Q: What does DFT-r2SCAN give for a Sn₄Ti₆Gd(10-11) slab (R-3m, #166) (terminated by a half layer of Gd over TiSn)?
A: The work function is 3.58 eV.